DFT results

Dy2RuSi2 (C2/m) by r2SCAN => energy of the cheapest swap of two unlike atoms 2.34 eV
MgPt7 (Fm-3m) by r2SCAN => energy of the cheapest swap of two unlike atoms 0.82 eV
CdBeS2 (Pna21) by r2SCAN => energy of the cheapest swap of two unlike atoms 0.84 eV
Ti3Mn (Immm) by r2SCAN => energy of the cheapest swap of two unlike atoms 0.88 eV
Co2ZnGe (Fm-3m) by r2SCAN => energy of the cheapest swap of two unlike atoms 0.29 eV
NaHoTe2 (R-3m), elements: metals by r2SCAN+rVV10 => energy of the cheapest swap of two unlike atoms 1.11 eV
Er3Pd4Al4 (Immm) by r2SCAN => energy of the cheapest swap of two unlike atoms 1.13 eV
Cu2InAlSe4 (I-4) by r2SCAN => energy of the cheapest swap of two unlike atoms 0.07 eV
Nd5AgTe4 (I4/m), elements: metals by r2SCAN => energy of the cheapest swap of two unlike atoms 0.29 eV
Y2Ir2Al (Immm), elements: metals by LDA => energy of the cheapest swap of two unlike atoms 1.90 eV
Sc2SiSe (Cmcm) by r2SCAN+rVV10 => energy of the cheapest swap of two unlike atoms 4.94 eV
InAsTe3 (P21/m) by r2SCAN => energy of the cheapest swap of two unlike atoms -0.10 eV